First-principles data

zinc-blende BN, B vacancy, in the q = -3 charge state
functional: r2SCAN + T-matrix
remark: not checked against measurements; the defect's scattering is probably a little low; a charged defect's resonance can depend on the cell's size; a lower structure may have been missed; this charge state may not be the stable one
lowest resonant phonon-scattering frequency (sharp or broad, from the scattering phase shifts): 19 THz

C [Fd-3m], Na on C's site, neutral, 3 unpaired electrons
functional: HSE06 (partly with r2SCAN force constants) + T-matrix
remark: not checked against measurements; leaves out scattering by the defect's spin or reorientation; from a small supercell, whose images affect the defect strongly; rough, as an atom is too loosely held to be harmonic
lowest resonant phonon-scattering frequency (sharp or broad, from the scattering phase shifts): 2.4 THz

bixbyite In2O3, La at the In position, In position of site symmetry C2, defect charge +2
functional: HSE06 (partly with r2SCAN force constants) + T-matrix
remark: not checked against measurements; the defect's scattering is probably a little low; a charged defect's resonance can depend on the cell's size
lowest resonant phonon-scattering frequency (sharp or broad, from the scattering phase shifts): 1.9 THz

zinc indium gallium oxide (ZnInGaO4) [R3m], Sb at the Zn position, ordered host, defect in charge state +1
functional: r2SCAN + T-matrix
remark: not checked against measurements; the defect's scattering is probably a little low; a charged defect's resonance can depend on the cell's size; the real, disordered material conducts heat much less well
lowest resonant phonon-scattering frequency (sharp or broad, from the scattering phase shifts): 1.3 THz

gallium nitride (GaN), Na interstitial, in the q = +1 charge state
functional: PBEsol (partly with r2SCAN force constants) + T-matrix
remark: not checked against measurements; the defect's scattering is probably a little low; a charged defect's resonance can depend on the cell's size
lowest resonant phonon-scattering frequency (sharp or broad, from the scattering phase shifts): 7.6 THz

3C-SiC [F-43m], Cd on Si's site, charge +1, 3 unpaired electrons
functional: HSE06 (partly with r2SCAN force constants) + T-matrix
remark: not checked against measurements; the defect's scattering is probably a little low; a charged defect's resonance can depend on the cell's size; leaves out scattering by the defect's spin or reorientation; from a small supercell, whose images affect the defect strongly
lowest resonant phonon-scattering frequency (sharp or broad, from the scattering phase shifts): 3.8 THz